BEEF-vdW gives Na3AuO in Pm-3m a hole mass (harmonic mean over directions) of 0.718 m_e, a shear modulus (Hill average) of 20.18 GPa, a Young's modulus (Hill average) of 49.90 GPa, an elastic constant C11 of 60.46 GPa and an elastic constant C12 of 17.07 GPa.
r²SCAN gives B4PAs2Sb in Pmm2 a hole mass (harmonic mean over directions) of 0.246 m_e, a shear modulus (Hill average) of 128.6 GPa, a Young's modulus (Hill average) of 293.3 GPa, a Poisson's ratio (Hill average) of 0.141 and a Vickers hardness (empirical estimate) of 19.41 GPa.